In2 Mg1 Sr1 (space group Fm-3m, No. 225) by mBEEF => formation enthalpy -0.35 eV per atom
C1 Ge2 Si2 (space group R3m, No. 160) by HSE06 => N(E) within ~0.2 eV of E_F 0.080 states/eV per atom
chalcopyrite ZnSnP2 (space group I-42d), +2% biaxial strain in the (001) plane by PET-OMat-S+D3(BJ) (machine-learned potential) => strain energy 5.475 meV/atom, mean in-plane stress (negative in compression) 1.925 GPa
Ba1 Ir1 O6 Sn1 (space group P312, No. 149) by rev-vdW-DF2 (remark: not the ground state) => formation enthalpy -1.68 eV per atom
CuS (space group Fm-3m) by PBEsol+DMFT => max. long-lived d moment (PM state) 0.023 Bohr magnetons, largest instantaneous d-shell moment m_inst 0.532 Bohr magnetons, quasiparticle mass renormalisation 1.028
Ga1 Li1 Pt1 (space group P63/mmc, No. 194) by r²SCAN => formation enthalpy -0.73 eV per atom
L12 yttrium trialuminide by r²SCAN => C44 70.35 GPa, ν_H 0.171, speed of sound (longitudinal, polycrystalline) 6.866 km/s, v_t (polycrystal) 4.325 km/s, θ_D from the mean sound velocity 530.6 K
Cd5Se3Te2 (space group Imm2), +1.6% biaxial strain in the (010) plane by bond-order (force field) => atomic volume 30.5 Å3/atom